Calculated properties

MoSeTe (P6_3mc), 2D form, layer count 1 by rev-vdW-DF2 (remark: doubtful) → electron affinity 3.7 eV
MnTl2Cl2Br4 (101) surface (I4/mmm), 22.8 Å thick film by PBEsol → electron affinity 5.7 eV
Y2S2Se (100) surface (Immm), 12.0 Å thick film by MVS → electron affinity 3.0 eV
GaCrAg2F8 (010) surface (Cmmm), 11.4 Å thick film by r²SCAN+rVV10 → electron affinity 4.5 eV
MgCd3S3Se (P3m1), (11-20) surface, 6.2 Å film by HSE06 → electron affinity 3.5 eV
SnGeBi4Te8 (P2/m), 2D form, layer count 1 by LDA → electron affinity 4.5 eV
MgCd4Se2Te3 (R3m), (11-20) surface, 6.7 Å film by PBEsol → electron affinity 3.9 eV
MgS2C2O6F6 (R-3), sheet, 2 layers by rVV10 → electron affinity 1.6 eV
alpha-Rb2Te (Pnma), (010) surface, 8.2 Å film by HSE06 → electron affinity 1.7 eV [experimental value: Rb2Te (phase not stated): electron affinity = 0.5 eV]
SrCaSn, (110) film, about 11 Å thick, with Mg for the outermost Ca by HSE06 → electron affinity 2.8 eV
Pt3PdS8 (R-3m), sheet, 1 layer by LDA → electron affinity 5.3 eV
zincblende BeO (110) surface, 10.8 Å thick film by LDA → electron affinity 1.6 eV [experimental value: BeO (P63mc): electron affinity = 1.5 eV]
CdPb4S5 (100) surface (Immm), 8.2 Å thick film by vdW-DF3-opt1 → electron affinity 3.6 eV
GaAgOS (001) surface (P2_1/c), 11.6 Å thick film by HSE06 → electron affinity 4.1 eV
CuBa2LiP2 (11-20) surface (P-6m2), 10.7 Å thick film by WC → electron affinity 1.9 eV
NdTeCl, (001)-oriented slab, ~8 Å thick, outermost Te replaced by Se by PBEsol → electron affinity 5.3 eV
KICl2 (11-20) surface (P6_3/mmc), 12.5 Å thick film by PBEsol → electron affinity 3.8 eV
zinc-blende BePo (F-43m), (110) surface, 12.3 Å film by PBEsol → electron affinity 3.5 eV
VCrTlI6 (11-20) surface (P312), 10.6 Å thick film by PBEsol → electron affinity 5.0 eV
Sn3GeS4Se4, neutral S-on-Se antisite defect (S(Se)) (site 3 of 4) in a sheet, 36-site supercell by r2SCAN → electron affinity 5.5 eV
hexagonal LaBr3 (P63/m), (0001) surface, 20.0 Å film by r²SCAN+D4 → electron affinity 3.4 eV
GaIn4As4Sb (010) surface (Cm), 4.3 Å thick film by r²SCAN+D3(BJ)-ATM → electron affinity 3.5 eV
K2MgGeS4 (I-42m), (100) surface, 11.4 Å film by mBEEF → electron affinity 3.1 eV
Zn2HgSe2Te (11-20) surface (P3m1), 6.3 Å thick film by HISS → electron affinity 3.8 eV